Calculations on a surface O atom (bonded to H and 3 Hf; donating an H bond to Cl; 1.1 Å below the adsorbate-free surface's top heavy atom) beside reacted SiMe2Cl2 (split into C2H6ClSi (on Hf and O) and Cl (on Hf)) on hydroxylated monoclinic HfO2(-111), with 2.3 terminal OH and 2.3 bridging OH per nm² (coverage 0.76 per nm²) with r2SCAN+rVV10 (remark: other products may be lower) yield a bond length O-H of 0.98 Å, a shortest bond length O-Hf of 2.20 Å, a longest bond length O-Hf of 2.43 Å and a hydrogen-bond length from H to its acceptor (donated to Cl) of 2.27 Å.

Calculations on a surface O atom (bonded to H and Zr, and to In of the adsorbate; level with the adsorbate-free surface's top heavy atom) beside the adsorbed product of the step O-H* + InMe3 → O-InMe2* + CH4 on hydroxylated monoclinic ZrO2(-111), with 2.3 terminal OH, 2.3 bridging OH and 2.3 H2O per nm² (coverage 0.75 per nm²) with r2SCAN+rVV10 (remark: the product may have lower forms) yield a bond length O-H of 0.97 Å, a bond length O-Zr of 2.18 Å and a bond length O-In (to the adsorbate) of 2.14 Å.

Calculations on an O atom (bonded to H and C, and to Al of the surface) of intact adsorbed acetylacetone (enol) on clean surface of Al$_2$O$_3$ in the amorphous phase (coverage 0.90 per nm²) with r2SCAN+rVV10 (remark: one small patch, and a learned potential made the glass; at best metastable, as a reacted form is lower) yield a bond length O-H of 0.97 Å, a bond length O-C of 1.50 Å, a bond length O-Al (to the surface) of 2.01 Å and a height above the adsorbate-free surface's top heavy atom of 1.0 Å.